Simulation summary

At the HLE16 level, Ba5Se4Te (Immm) shows a directionally averaged hole effective mass (harmonic mean) of 0.837 m_0.
At the DFT (r2SCAN) level, CsH2SI (Pmma) shows a directionally averaged hole effective mass (harmonic mean) of 1.556 m_0.
At the DFT-PBEsol level, AsIn5P4 (Imm2) shows a directionally averaged hole effective mass (harmonic mean) of 0.078 m_0, a G_VRH of 31.14 GPa, a VRH-averaged elastic modulus E of 80.43 GPa, a Poisson's ratio (Hill) of 0.291 and an empirical-model Hv of 4.703 GPa.
At the DFT (r2SCAN) level, Sr3PN (Cm) shows a directionally averaged hole effective mass (harmonic mean) of 1.059 m_0 and a highest phonon frequency at q = 0 for the cell used in the calculation of 380.2 cm⁻¹.
According to DFT (r2SCAN), Cd3Hg3S2Se4 (P1) (remark: doubtful: the gap is so narrow that the bands may be inverted) has a directionally averaged hole effective mass (harmonic mean) of 0.096 m_0.
According to MGGAC, AsSbSiZn (I212121) has a directionally averaged hole effective mass (harmonic mean) of 0.237 m_0.
According to DFT-PBEsol, CsGaHN (P3m1) has a directionally averaged hole effective mass (harmonic mean) of 0.514 m_0, a G_VRH of 45.30 GPa, a VRH-averaged elastic modulus E of 110.1 GPa, a C11 of 161.2 GPa and a C12 of 40.70 GPa.
According to DFT-PBEsol, Sr2CaO3 (P-3m1) has a directionally averaged hole effective mass (harmonic mean) of 0.807 m_0, a G_VRH of 63.85 GPa, a VRH-averaged elastic modulus E of 157.8 GPa, a C11 of 179.8 GPa and a C12 of 57.68 GPa.
At the hybrid DFT (HSE06) level, AsHInRb (P3m1) (remark: doubtful) shows a directionally averaged hole effective mass (harmonic mean) of 0.206 m_0.
According to MS0, AgAsSc2Se2 (I-4m2) has a directionally averaged hole effective mass (harmonic mean) of 0.927 m_0.
At the HISS+SOC level, Zn2SnSe4 (P-42m) shows a directionally averaged hole effective mass (harmonic mean) of 0.350 m_0.
According to AM05, Li2CdSnSeSTe2 (Cm) (remark: doubtful) has a directionally averaged hole effective mass (harmonic mean) of 0.725 m_0.
At the PBEsol+D3(BJ) level, NaRbS2Zn (C2/c) shows a directionally averaged hole effective mass (harmonic mean) of 1.147 m_0.
According to r2SCAN+D3(BJ), HfSSe7Zr3 (P3m1) (remark: doubtful: two programs disagree under rVV10) has a directionally averaged hole effective mass (harmonic mean) of 0.294 m_0.
According to DFT-PBEsol, AsOsSb (Pmn21) has a directionally averaged hole effective mass (harmonic mean) of 0.682 m_0, a G_VRH of 107.3 GPa, a VRH-averaged elastic modulus E of 263.8 GPa, a Poisson's ratio (Hill) of 0.230 and a polycrystalline longitudinal sound velocity of 5.211 km s⁻¹.
According to DFT-PBEsol, CsNa2S3SbSe (Cm) has a directionally averaged hole effective mass (harmonic mean) of 1.824 m_0, a G_VRH of 8.25 GPa, a VRH-averaged elastic modulus E of 21.58 GPa, a highest phonon frequency at q = 0 for the cell used in the calculation of 365.1 cm⁻¹, an excess enthalpy over a mechanical mixture of I-42m CsNa2SbSe4 and I-42m CsNa2SbS4 of 0.348 meV per atom and a Poisson's ratio (Hill) of 0.308.
At the DFT-PBEsol level, LuAuOS (Cmme) (remark: doubtful: the gap is so narrow that the bands may be inverted) shows a directionally averaged hole effective mass (harmonic mean) of 0.301 m_0.
At the DFT-PBEsol level, CaHP (Pnma) shows a directionally averaged hole effective mass (harmonic mean) of 0.312 m_0, a G_VRH of 29.45 GPa, a VRH-averaged elastic modulus E of 73.10 GPa, a Poisson's ratio (Hill) of 0.241 and a polycrystalline longitudinal sound velocity of 6.060 km s⁻¹.
At the MVS level, Na2AsInTe4 (P2/m) (remark: doubtful) shows a directionally averaged hole effective mass (harmonic mean) of 0.711 m_0.
According to DFT (LDA), Ga2AlB2N5 (R3m) has a directionally averaged hole effective mass (harmonic mean) of 0.620 m_0.
At the DFT-PBEsol level, AlHg2I4In (P1) shows a directionally averaged hole effective mass (harmonic mean) of 0.428 m_0.
According to DFT (LDA), Rb2CdZnF6 (Fm-3m) (remark: doubtful) has a directionally averaged hole effective mass (harmonic mean) of 1.027 m_0.
According to AM05, BaCaGeS4 (P21/m) has a directionally averaged hole effective mass (harmonic mean) of 0.776 m_0.
At the DFT-PBEsol level, NbO5V (P4/nmm) (remark: doubtful) shows a directionally averaged hole effective mass (harmonic mean) of 2.042 m_0.